Computed values

PBEsol predicts that the Br5 Li3 Tl2 (010) surface [C2/m, monoclinic] (4.2 Å thick film) has a surface energy σ of 0.2 J/m^2. MACE-MPA-0 (machine-learned potential) predicts that the Al2 Co1 Cu1 Ru2 (110) surface [P4/mmm, tetragonal] (4.1 Å thick film) has a surface energy σ of 1.8 J/m^2. PBEsol+SOC gives the (110) surface of GdPdBi [F-43m] (4.7 Å film) a surface energy σ of 1.0 J/m^2. vdW-DF-cx gives the Co1 Ge1 Ir1 Ti1 (100) surface [I-4m2, tetragonal] (9.6 Å thick film) (remark: doubtful: it includes the strain energy of another functional's geometry) a surface energy σ of 2.7 J/m^2. HSE06 gives the ordered MgIn0.8Al0.2 (110) surface [P4/mmm, tetragonal] (9.0 Å thick film) (remark: doubtful: it includes the strain energy of another functional's geometry) a surface energy σ of 0.7 J/m^2. PBEsol predicts that the Au4 Cu2 Zn3 (010) surface [C2/m, monoclinic] (3.8 Å thick film) has a surface energy σ of 1.3 J/m^2. r²SCAN+SOC predicts that the Ga1 Pd1 Zr2 (110) surface [P4/mmm, tetragonal] (8.5 Å thick film) has a surface energy σ of 1.6 J/m^2. MS1 gives the (11-20) surface of BaSrSbI [R3m] (4.9 Å film) (remark: doubtful: it includes the strain energy of another functional's geometry) a surface energy σ of 0.4 J/m^2.